| formula | system | functional | remark | result |
|---|---|---|---|---|
| reaction Rh(CH2CHCHCH2)(Cp)* → Rh(CH2CHCHCH)(Cp)* + H* on Rh(111) precovered with 1.9 (Cp) per nm² | A = 1.57 nm² | optB88-vdW//rev-vdW-DF2 | the same calculation in rev-vdW-DF2 missed its lab check on clean surfaces' barriers | transition-state energy relative to the gas-phase reactant -0.90 eV |
| formation of SiH3SiHSiH3* and H* from Si3H8* on the Ni/Si-terminated NiSi(111) slab with PF3 preadsorbed at a surface density of 2.6 nm⁻² | A = 1.16 nm² | rev-vdW-DF2 | this method missed its lab check on clean surfaces' barriers; any barrier to entering the layer is left out | transition-state energy relative to the gas-phase reactant -0.27 eV |
| the reaction CH3CH2OH* → CH3CH2O* + H* on Ru(0001) precovered with 1.9 (MeCp) per nm² | 1.59 nm² cell | rev-vdW-DF2 | this method missed its lab check on clean surfaces' barriers; any barrier to entering the layer is left out | transition-state energy relative to the gas-phase reactant -0.22 eV |
| SiH3CH3(ads) → SiH2CH3(ads) + H(ads) on Si-terminated Mo3Si(110), PF3-precovered at 3.7 nm⁻² | A = 1.35 nm² | r2SCAN+rVV10//rev-vdW-DF2 | the same calculation in rev-vdW-DF2 missed its lab check on clean surfaces' barriers; the saddle has no imaginary mode on a rigid slab; the layer rearranges into a higher form than its reference, and a lower one may exist | transition-state energy relative to the gas-phase reactant -1.04 eV; coverage-induced shift of the transition-state energy from its clean-surface value, both relative to the gas phase 0.25 eV |
| dissociation of adsorbed CH3OH into adsorbed CH3O and H on Br-precovered Mo(321) (6.3 Br atoms per nm²) | A = 1.11 nm² | r2SCAN+rVV10//rev-vdW-DF2 | the same calculation in rev-vdW-DF2 missed its lab check on clean surfaces' barriers; any barrier to entering the layer is left out | transition-state energy relative to the gas-phase reactant -0.58 eV |
| reaction Co(acac)2* → Co(CH3C(O)CHC(CH2)O)(acac)* + H* on Co/Si-terminated CoSi(100) precovered with 3.8 I per nm² | 1.56 nm² cell, acac: acetylacetonate | RPBE//rev-vdW-DF2 | the barrier may be too high, as the path starts above the reactants' lowest state; the search may have missed a lower arrangement of the layer | transition-state energy relative to the gas-phase reactant 2.96 eV; coverage-induced shift of the transition-state energy from its clean-surface value, both relative to the gas phase 2.33 eV |
| the reaction SiHCl3* → SiCl3* + H* on Si-terminated tetragonal WSi2(112) precovered with 14.5 F per nm² | 1.24 nm² cell | RPBE//rev-vdW-DF2 | the layer has a lower arrangement that the search missed; the surface itself rearranges; counts from the reactant's rearranged layer; may include a further rebuilding of the surface; the barrier may be too low, as DFT didn't follow the whole path | transition-state energy relative to the gas-phase reactant 2.33 eV |
| the reaction Sc(acac)3* → Sc(acac)2* + acac* on Al/Sc-terminated Al3Sc(111) precovered with 3.4 C2H5 per nm² | 2.03 nm² cell, acac: acetylacetonate | RPBE//rev-vdW-DF2 | DFT didn't follow the whole path | transition-state energy relative to the gas-phase reactant 3.91 eV; coverage-induced shift of the transition-state energy from its clean-surface value, both relative to the gas phase 2.95 eV |
| *CH3CH(CH3)OH → *CH3CH(CH3)O + *H on CH2CHCH2*-precovered Ir(111), 2.9 CH2CHCH2* nm⁻² | A = 1.03 nm² | optB88-vdW//rev-vdW-DF2 | the same calculation in rev-vdW-DF2 missed its lab check on clean surfaces' barriers; any barrier to entering the layer is left out | transition-state energy relative to the gas-phase reactant -0.04 eV |
| the reaction SiH2I2* → SiH2I* + I* on Si-terminated TaSi2(10-12) precovered with 7.9 Br per nm² | 1.53 nm² cell | optB88-vdW//rev-vdW-DF2 | the same calculation in rev-vdW-DF2 missed its lab check on clean surfaces' barriers; the layer has a lower arrangement that the search missed; the surface itself rearranges; the layer rearranges into a higher form than its reference, and a lower one may exist; may include a further rebuilding of the surface; only an estimate, as no saddle converged | transition-state energy relative to the gas-phase reactant 2.06 eV |
| reaction SiH3N(CH3)2* → N(CH3)2* + SiH3* on Si-terminated CoSi2(111) precovered with 2.7 Me-amd per nm² | 1.49 nm² cell, Me-amd: N,N'-dimethylacetamidinate | rev-vdW-DF2 | this method missed its lab check on clean surfaces' barriers; the layer has a lower arrangement that the search missed; the layer rearranges into a higher form than its reference, and a lower one may exist; only an estimate, as no saddle converged | transition-state energy relative to the gas-phase reactant 0.72 eV |
| formation of Co(CO)3* and CO* from Co(CO)4* on the Al/Co-terminated (110) facet of CoAl already carrying 17.6 Co adatoms per nm² | A = 0.91 nm² | RPBE//rev-vdW-DF2 | may include the slab's own magnetism | transition-state energy relative to the gas-phase reactant -1.47 eV |
| the reaction Ni(CH2CHCH2)(Cp)* → Ni(Cp)* + CH2CHCH2* on Al/Ni-terminated NiAl(110) precovered with 12.8 Al per nm² | 0.94 nm² cell | rev-vdW-DF2 | this method missed its lab check on clean surfaces' barriers; the barrier may be far too high, as the path may not begin at the reactant's lowest pose; the surface itself rearranges | transition-state energy relative to the gas-phase reactant -0.38 eV |
| SiHCl3* → SiHCl2* + Cl* on Si-terminated NiSi2(111) with 15.6 Si/nm² preadsorbed | A = 1.15 nm² | RPBE//rev-vdW-DF2 | the saddle is mainly another motion than the bond's breaking | transition-state energy relative to the gas-phase reactant 1.10 eV; coverage-induced shift of the transition-state energy from its clean-surface value, both relative to the gas phase 0.00 eV |
| the reaction Pt(CH2CHCH2)2* → Pt(CH2CHCH2)(CH2CHCH)* + H* on Si-terminated PtSi(011) (axes b < a < c) precovered with 3.8 CH3 per nm² | 1.58 nm² cell | optB88-vdW//rev-vdW-DF2 | the same calculation in rev-vdW-DF2 missed its lab check on clean surfaces' barriers; the barrier may be too high, as the path starts above the reactants' lowest state; the layer rearranges into a higher form than its reference, and a lower one may exist; the barrier may be too low, as DFT didn't follow the whole path | transition-state energy relative to the gas-phase reactant -0.94 eV; coverage-induced shift of the transition-state energy from its clean-surface value, both relative to the gas phase 1.97 eV |
| dissociation of adsorbed SiCl4 into adsorbed SiCl3 and adsorbed Cl on the Si-terminated (011) surface of IrSi (b < a < c setting) precovered with 19.1 Ir per nm² | A = 1.57 nm² | optB88-vdW//rev-vdW-DF2 | the same calculation in rev-vdW-DF2 missed its lab check on clean surfaces' barriers | transition-state energy relative to the gas-phase reactant -0.41 eV |
| elementary step Si3H8* → SiH3SiHSiH3* + H* on the Si termination of NbSi2(10-12) at 16.3 nm⁻² F precoverage | A = 1.53 nm² | optB88-vdW//rev-vdW-DF2 | the same calculation in rev-vdW-DF2 missed its lab check on clean surfaces' barriers; the layer has a lower arrangement that the search missed; the surface itself rearranges; counts from the reactant's rearranged layer; may include a further rebuilding of the surface | transition-state energy relative to the gas-phase reactant 0.42 eV |
| surface reaction CpAl(N(CH3)2)2(ads) → Al(N(CH3)2)2(ads) + Cp(ads) on Al/Ru-terminated RuAl(110) | - | optB88-vdW//rev-vdW-DF2 | the same calculation in rev-vdW-DF2 missed its lab check | transition-state energy relative to the gas-phase reactant -3.19 eV |
| the reaction AlCl3* → AlCl2* + Cl* on Al-terminated Al3Ti(110) precovered with 8.6 Br per nm² | 1.4 nm² cell | RPBE//rev-vdW-DF2 | the layer has a lower arrangement that the search missed; the surface itself rearranges; the layer rearranges into a higher form than its reference, and a lower one may exist; may include a further rebuilding of the surface; only an estimate, as no saddle converged | transition-state energy relative to the gas-phase reactant 1.42 eV |
| reaction Ru(CO)4* → Ru(CO)3* + CO* on Ru/Si-terminated CsCl-type RuSi(110) precovered with 16.5 Ru per nm² | A = 0.97 nm² | optB88-vdW//rev-vdW-DF2 | the same calculation in rev-vdW-DF2 missed its lab check on clean surfaces' barriers; the program warned about an electronic state; the top lies below the separated reactants or products | transition-state energy relative to the gas-phase reactant -5.10 eV |
| elementary reaction cyclo[CH2CH2CH2CH2CH2CH2]_ads → cyclo[CH2CH2CH2CH2CH2CH]_ads + H_ads over Mo/Si-terminated tetragonal-phase MoSi2(110) | - | RPBE//rev-vdW-DF2 | - | transition-state energy relative to the gas-phase reactant 1.38 eV |